compound & symmetry & case & functional & remark & solute–vacancy binding energy (positive = attractive) [eV] \\
\hline
MoP & P-6m2 & W migration by the vacancy mechanism, on Mo's site, paired with a vacancy of Mo & r²SCAN & not checked against measurements; a structure wasn't relaxed in its final electronic state & 0.13 \\
cubic Ru1 Ti1 & Pm3̄m, no. 221 & Sb diffusion by exchange with a vacancy, on the Ti sublattice, in a pair with one Ti vacancy & r²SCAN & not checked against measurements & 0.34 \\
tetragonal Al3 Ru2 & I4/mmm, no. 139 & Si diffusion by exchange with a vacancy, starting from Si_Ru + V_Ru, lowest-energy pair with Si moved to the Al site & RPBE on r2SCAN geometries & not checked against measurements; may not be converged with the cell's size; the host rearranges differently round the pair and the lone vacancy & 1.11 \\
orthorhombic nickel monosilicide & Pnma, no. 62 & Ir diffusion by exchange with a vacancy, Ir_Si + V_Si start, lowest-energy pair with Ir on the Ni site, axes b < a < c & RPBE on r2SCAN geometries & not checked against measurements; the host rearranges differently round the pair and the lone vacancy & 0.98 \\
hexagonal titanium carbosilicide & P6₃/mmc, no. 194 & Au diffusion by exchange with a vacancy, on the Si sublattice, in a pair with one Si vacancy & PBEsol on r2SCAN geometries & not checked against measurements & 0.00 \\
orthorhombic rhodium monosilicide & Pnma, no. 62 & Be diffusion by exchange with a vacancy, Si sublattice, paired with V_Si, lattice parameters b < a < c & RPBE on r2SCAN geometries & not checked against measurements & 0.06 \\
cubic hafnium(IV) carbide & Fm3̄m, no. 225 & Ge diffusion by exchange with a vacancy, on the C sublattice, in a pair with one C vacancy & r²SCAN & not checked against measurements & 0.13 \\
tetragonal niobium trialuminide & I4/mmm, no. 139 & Ir diffusion by exchange with a vacancy, on the Al sublattice, in a pair with one Al vacancy & RPBE on r2SCAN geometries & not checked against measurements & -0.21 \\